At the optB88-vdW//r²SCAN+rVV10 level, the reaction Mo(CO)5* + H2 → Mo(CO)5(H2) (which leaves the surface) on methylated amorphous SiO2 (a model of SiOCH), with 2.8 Si-CH3 and 1.4 OH per nm², carrying the product of Mo(CO)6 → Mo(CO)5* + CO (1.45 nm² cell) (remark: not checked against measurements; one patch of a glass that a learned potential made; the slab may have a lower form) shows an activation energy from the adsorbed state of 0.51 eV, a saddle-point energy relative to the isolated reactants of 0.35 eV, an energy change of reaction from isolated reactants to adsorbed products of 0.00 eV, a reaction energy from the separated reactants to the separated products of 0.61 eV and a gaseous product desorption energy of 0.62 eV.
According to optB88-vdW//r²SCAN+rVV10, the reaction F* + MoCl5 → Cl* + MoFCl4 on TiN(111), with a full layer of F in the places of the next N (0.93 nm² cell) (remark: r2SCAN+rVV10 missed its lab check on barriers; an approximate top, which may be no true saddle) has an activation energy from the adsorbed state of 1.13 eV and a saddle-point energy relative to the isolated reactants of 0.37 eV.
According to optB88-vdW//r²SCAN+rVV10, the reaction O-H* + Ru(tmm)(CO)3 → O-Ru(CO)3(tmm·H)* (Ru(tmm)(CO)3 = tricarbonyl(trimethylenemethane)ruthenium) on aminated monoclinic HfO$_{2}$(001) surface with 3.8 NH$_{2}$ and 3.8 OH groups per nm² (all in bridging sites) (1.06 nm² cell) (remark: r2SCAN+rVV10 missed its lab check on barriers; a lower path may exist; a lower, reacted state exists; crowded by its periodic images; the slab has a lower form) has an activation energy from the adsorbed state of 2.47 eV.
At the ωB97M-V//r²SCAN+rVV10 level, the reaction N-H* + Y(MeCp)3 → N-Y(MeCp)2* + MeCpH (Y(MeCp)3 = tris(methylcyclopentadienyl)yttrium) on amorphous Si$_{3}$N$_{4}$ with 4.3 NH$_{2}$ and 4.3 NH per 100 Å² of surface (1.16 nm² cell) (remark: r2SCAN+rVV10 missed its lab check on barriers; its edge-sharing tetrahedra may be unusually reactive; one patch of a glass that a learned potential made; the reference surface relaxed to a lower form; the slab has a lower form) shows an activation energy from the adsorbed state of 1.45 eV and a saddle-point energy relative to the isolated reactants of -0.18 eV.